{"formula": "hexagonal PtRe6Rh", "sg": "P-6m2, no. 187", "xc": "r2SCAN", "electronic DOS at the Fermi energy [per eV per atom]": 0.51}
{"formula": "monoclinic AgInSr2", "sg": "P21/m, no. 11", "xc": "r2SCAN", "L* (CIELAB colour)": 78, "CIELAB red-green coordinate a*": 3, "b* (CIELAB color)": 13, "CIELAB chroma C*": 13}
{"formula": "hexagonal NaS7SiY3", "sg": "P63, no. 173", "xc": "r2SCAN", "electron effective mass [m₀]": 1.00}
{"formula": "triclinic Cu2O24P6TeV3", "sg": "P1, no. 1", "xc": "r2SCAN+U", "E_above_hull [meV per atom]": 41, "crystal density [g/cm3]": 3.75, "energy of formation including the spin-orbit interaction [eV/atom]": -2.183}
{"formula": "monoclinic F8Sn2W", "sg": "C2/m, no. 12", "xc": "r2SCAN+U+rVV10", "average volume per atom [Å³/atom]": 16.5}
{"formula": "SbOF3", "sg": "P-1", "xc": "r2SCAN+rVV10", "computed SOC-corrected minimum direct gap [eV]": 3.71}
{"formula": "Rb2GdScS4", "sg": "P-3m1", "xc": "HSE06", "computed smallest direct band-gap energy Eg,dir [eV]": 3.02}
{"formula": "tetragonal Cr2NO5Sr2", "sg": "P4/mmm, no. 123", "xc": "r2SCAN", "average chromium spin moment with its induced spin polarisation included [μB]": 1.41}
{"formula": "monoclinic HfKRbS3", "sg": "C2/c, no. 15", "xc": "r2SCAN+rVV10", "atomisation energy per atom including spin-orbit effects [eV/atom]": 4.58}
{"formula": "cubic OsReTi2", "sg": "Fm-3m, no. 225", "xc": "r2SCAN", "electronic density of states N(EF) with SO coupling [per eV per atom]": 0.65}
{"formula": "Ca5Ge2As6", "sg": "Pbam", "xc": "r2SCAN", "electronic DOS at the Fermi energy [per eV per atom]": 0.033}
{"formula": "filled skutterudite CaFe4P12", "xc": "r2SCAN", "relative change in magnetic moment per unit volumetric strain, (dM/M)/(dV/V)": 4.03, "incompressibility K [GPa]": 152}
{"formula": "orthorhombic Cs2Na2Te4Zr", "sg": "C222, no. 21", "xc": "r2SCAN+rVV10", "formation energy [eV/atom]": -1.18}
{"formula": "ScCmO3", "sg": "Pnma", "xc": "r2SCAN", "effective hole mass parallel to b [m₀]": 6.0, "hole effective mass along [001] [m₀]": 6.4, "hole effective mass along the a axis [m₀]": 8.5}
{"formula": "YMgPt2Ga4", "sg": "Amm2", "xc": "r2SCAN", "ε1 at 633 nm": -0.48, "imaginary part of the dielectric constant at a wavelength of 633 nm": 20}
{"formula": "hexagonal AuBaIn", "sg": "P-6m2, no. 187", "xc": "r2SCAN", "imaginary part of the interband dielectric function at 0.5 eV": 31, "imaginary part of the interband dielectric function at 0.75 eV": 32, "imaginary part of the interband dielectric function at 1 eV": 31, "imaginary part of the interband dielectric function at 1.25 eV": 23, "imaginary part of the interband dielectric function at 1.5 eV": 16, "imaginary part of the interband dielectric function at 2 eV": 10}